Calculated properties

Co2CrTi [No. 123], neutral Cr on the Ti site (Cr_Ti), 32-atom supercell / PBEsol+DMFT / maximum PM-phase persistent d-shell moment: 3.074 Bohr magnetons / max. instantaneous d moment: 3.434 Bohr magnetons
Cd6S2SeTe3 [No. 156], neutral Te on the Cd site (Te_Cd) (site 2 of 6), 36-atom supercell, referenced to the pure elements / r²SCAN / defect formation enthalpy ΔHf: 3.0 eV
PdPt4Ti5 [No. 123] / PBEsol / density of states N(E) averaged over approximately EF ± 0.4 eV: 0.999 states/eV per atom
CrLiO4Rb [No. 173], O-site F (F_O) (5-fold site), substituted fraction x = 1/24 / r2SCAN+rVV10 / substitution energy E_sub: -0.5 eV
O2Y(010) slab [No. 12], film 7.4 angstroms in thickness / HISS / calculated electronic band gap: 4.6 eV
NTi4 [No. 221], N-site F (F_N), 12.5% F doping / r²SCAN / density of states N(E) averaged over approximately EF ± 0.4 eV: 0.901 states/eV per atom
Nb2Rh9Sc [No. 123], neutral interstitial N (N_i), 48-atom supercell / r²SCAN / max. displacement of host atoms: 0.090 Å
NiO3Si(001) slab [No. 15], film 9.7 angstroms in thickness / r2SCAN+rVV10 (remark: doubtful: the cells may differ in a second way, such as a distortion that only some of them made, so their differences needn't come from the stated change) / ionization potential: 6.5 eV
Cd2S3Zn [No. 8], S-site Se (Se_S) (site 5 of 6), substituted fraction x = 1/18 / r²SCAN / cell length a: 15.01 Å / b-axis lattice constant: 4.035 Å / c lattice constant: 9.674 Å / average distance from the impurity site to the 4 nearest atoms: 2.528 Å / relative change in volume per atom: 0.813 %
BaGa2Ir(10-10) slab [No. 194], film 7.4 angstroms in thickness / PBEsol / specific surface energy: 1.0 J/m²
AgF6KSi [No. 149], neutral interstitial O (O_i), 27-atom supercell / r²SCAN / net spin magnetisation per cell: 2 Bohr magnetons / highest spin magnetic moment among all atomic sites: 1.051 Bohr magnetons
ScTaRuIr [F-43m], Mo substituting for Ta, 1 in 8 / r²SCAN / substitution energy E_sub: 1.4 eV